DFT results

## tetragonal Hf2ZrGeO8 [I-42m]
DFT (r2SCAN) results
net spin moment: 0.00 Bohr magnetons per atom

## tetragonal CaB3N [P4/mbm]
DFT (r2SCAN) results
net spin moment: 0.00 Bohr magnetons per atom

## orthorhombic Pd19Tl5 [Pmmm]
DFT (r2SCAN) results
net spin moment: 0.00 Bohr magnetons per atom

## SrMnO3 [Pnma]
r2SCAN+rVV10 results
net spin moment: 0.00 Bohr magnetons per atom

## monoclinic Cu3Nb4O14 [P21/c]
DFT (r2SCAN) results
remark: the magnetic order is undecided
net spin moment: 0.05 Bohr magnetons per atom

## Ti4C3Bi [P63/mmc]
DFT (r2SCAN) results
net spin moment: 0.00 Bohr magnetons per atom

## cubic Ni7Pd [Fm-3m]
DFT (r2SCAN) results
net spin moment: 0.70 Bohr magnetons per atom

## tetragonal In2SeS2 [I41md]
HSEsol results
net spin moment: 0.00 Bohr magnetons per atom

## YZrF7 [P21]
DFT (r2SCAN) results
net spin moment: 0.00 Bohr magnetons per atom

## monoclinic K6NiPtH2S4O12Cl4 [Cm]
DFT (r2SCAN) results
net spin moment: 0.00 Bohr magnetons per atom

## In4Nb3O6 [P-6m2]
r2SCAN+rVV10 results
net spin moment: 0.00 Bohr magnetons per atom

## WC-type molybdenum monocarbide
DFT (r2SCAN) results
net spin moment: 0.00 Bohr magnetons per atom

## LaTa3W2MoS12 [P21/m]
r2SCAN+rVV10 results
net spin moment: 0.00 Bohr magnetons per atom

## cubic FeSi7H6 [P-43m]
DFT (r2SCAN) results
net spin moment: 0.00 Bohr magnetons per atom

## triclinic Ca18Mg5PtO24 [P1]
PBE0 results
net spin moment: 0.00 Bohr magnetons per atom

## PbZrO3 [P21/c]
DFT (r2SCAN) results
net spin moment: 0.00 Bohr magnetons per atom

## trigonal InGa5Sb29 [P3m1]
r2SCAN+rVV10 results
net spin moment: 0.00 Bohr magnetons per atom

## triclinic Sr2B5O9(OH)·H2O [P1]
DFT (r2SCAN) results
net spin moment: 0.00 Bohr magnetons per atom

## tetragonal tritin tetroxide (Sn3O4) [P42/mbc]
r2SCAN+rVV10 results
net spin moment: 0.00 Bohr magnetons per atom

## monoclinic Y2Sc6Hf3S9 [Cm]
DFT (r2SCAN) results
net spin moment: 0.00 Bohr magnetons per atom

## tetragonal Mg3ZnSc8Se16 [P-4m2]
DFT (r2SCAN) results
net spin moment: 0.00 Bohr magnetons per atom

## tetragonal AgCuZnSiTe4 [I-4]
HSE06+D3 results
net spin moment: 0.00 Bohr magnetons per atom

## orthorhombic Ag7Cu8Al16S32Br [Cmm2]
DFT (r2SCAN) results
net spin moment: 0.00 Bohr magnetons per atom

## orthorhombic Ru7IrO16 [Immm]
DFT (r2SCAN) results
net spin moment: 0.03 Bohr magnetons per atom